DFT results

the (10-10) hexagonal Mg3Y3CuZn2 surface (space group P-62m) (6.4 Å film) was studied in DFT (PBEsol), where its DOS near E_F (about ±0.2 eV) equals 1.200 states/eV per atom. the (010) monoclinic ordered Cd0.25Zn0.75Se0.5Te0.5 surface (space group Cm) (4.2 Å film) was studied in HSE06 hybrid DFT, where its electron affinity χ equals 2.94 eV. tetragonal Pt6Cu3NiAl6 (space group I4mm) was studied in vdW-DF-C09, where its theoretical band gap equals 0.00 eV. Within DFT-LDA, the (10-10) surface of In3Se (space group R-3m) (5.7 Å film) is found to have a DOS near E_F (about ±0.2 eV) of 0.312 states/eV per atom. the (001) cubic PdNi4S8 surface (space group F-43m) (14.2 Å film) was studied in r2SCAN+rVV10, where its surface formation energy equals 0.61 J/m². Within DFT (PBEsol), Mn substituting for Fe (13-fold site) in Fe4Co2SnSi (space group P-4m2) (1 in 16) is found to have a substitution energy E_sub of 0.30 eV. tetragonal ordered Sr0.5Ca0.5Ag (space group P4/mmm) was studied in r2SCAN meta-GGA, where its enthalpy of formation equals -0.26 eV/atom. Within DFT (PBEsol), a (001) thin film of Nb2W (about 10 Å thick, with Si for the outermost Nb) is found to have a DOS near E_F (about ±0.2 eV) of 0.662 states/eV per atom. Within SevenNet-l3i5+D3(BJ) (machine-learned potential), orthorhombic ordered In0.5Ga0.5Se (space group Imm2) is found to have an incompressibility of 28 GPa. Within BLYP, the Ta_Nb defect (site 1 of 2) in rhombohedral Nb2WMo4 (space group R3m) (1 in 8) (remark: doubtful: it includes the strain energy of another functional's geometry) is found to have a substitution energy E_sub of -0.14 eV. Within HISS+SOC, the (010) monoclinic ordered AgTe0.5S1.5 surface (space group Cc) (17.0 Å film) is found to have a theoretical minimum direct band gap of 2.914 eV. Within r2SCAN meta-GGA, the Cl_O defect in tetragonal CsCoC4O4 (space group I-4) (1 in 16) is found to have a cell length c of 5.473 Å, an average nearest-neighbor distance at the doped site of 1.714 Å and a change in average atomic volume of 3.395 %. Bi substituting for Ge (next to 1 Si and 3 Sn) in SnGe4Si (space group P3m1) (1 in 16) was studied in DFT (PBEsol) (remark: doubtful), where its substitution energy E_sub equals 1.02 eV. A sheet of VSn2Se6 (space group R-3) (1 layer) was studied in r2SCAN meta-GGA (remark: not the ground state; doubtful: it includes the strain energy of another functional's geometry), where its enthalpy of formation equals -0.46 eV/atom. Within DFT (PBEsol), monoclinic PbGeN6Br2 (space group Pm) is found to have a mass density of 5.013 g/cm3, a mean nearest-neighbour distance of 1.749 Å, an a of 5.683 Å, a lattice constant b of 4.022 Å, a cell length c of 7.668 Å and an interaxial angle β in the conventional cell of 98.21 deg. the (001) orthorhombic Au2Ag3 surface (space group Immm) (21.5 Å film) was studied in DFT (PBEsol), where its DOS near E_F (about ±0.2 eV) equals 0.261 states/eV per atom.